First-principles data

We ran rev-vdW-DF2 on As1 Hf1 Sb1 Zr1 (P-6m2) and found that its average DOS within approximately ±0.2 eV of the Fermi level is 0.269 states/eV per atom. When a (010) thin film of Nb3 Ru1 (~9 Å thick ({110} of the parent cubic lattice)) is calculated with DFT-r2SCAN, the average DOS within approximately ±0.2 eV of the Fermi level is 0.806 states/eV per atom. We ran DFT-r2SCAN on a (0001) thin film of Pt3 Zn2 (~11 Å thick ({111} of the parent cubic lattice)) and found that its average DOS within approximately ±0.2 eV of the Fermi level is 0.471 states/eV per atom. When a Bi1 La3 Se2(10-10) slab (P-3m1) (15.2-Å-thick slab) is calculated with r2SCAN+D3(BJ)-ATM, the average DOS within approximately ±0.2 eV of the Fermi level is 0.538 states/eV per atom. When a Ta1 W3(010) slab (Immm) (9.0-Å-thick slab) is calculated with DFT (LDA), the average DOS within approximately ±0.2 eV of the Fermi level is 0.666 states/eV per atom. When an As1 S2 Y3(10-10) slab (P-3m1) (13.6-Å-thick slab) is calculated with r2SCAN+rVV10, the average DOS within approximately ±0.2 eV of the Fermi level is 0.373 states/eV per atom. We ran DFT-PBEsol on a P1 Te2 Y3(10-10) slab (P-3m1) (14.3-Å-thick slab) and found that its average DOS within approximately ±0.2 eV of the Fermi level is 0.552 states/eV per atom. When the (100) surface of LuFe4Ge2 (P42/mnm) (7.0 Å film) is calculated with HSE12, the average DOS within approximately ±0.2 eV of the Fermi level is 0.219 states/eV per atom, the electron spin polarization in an energy window around EF is 19.05 % and the highest spin moment of any atom is 3.102 Bohr magnetons. We ran DFT-HSE06 on the (110) surface of Hf3Fe2Cu (P4/mmm) (6.6 Å film) and found that its average DOS within approximately ±0.2 eV of the Fermi level is 0.596 states/eV per atom. We ran DFT-HSE06 on a Pd7 Ti3(100) slab (C2/m) (20.6-Å-thick slab) and found that its average DOS within approximately ±0.2 eV of the Fermi level is 0.411 states/eV per atom. We ran DFT-PBEsol on a Fe4 Mn1 V5(101) slab (P4/mmm) (11.1-Å-thick slab) and found that its average DOS within approximately ±0.2 eV of the Fermi level is 1.179 states/eV per atom and its electron spin polarization in an energy window around EF is 36.85 %. When the (110) surface of MgTi2Mo (P4/mmm) (9.1 Å film) is calculated with DFT-PBEsol, the average DOS within approximately ±0.2 eV of the Fermi level is 1.223 states/eV per atom.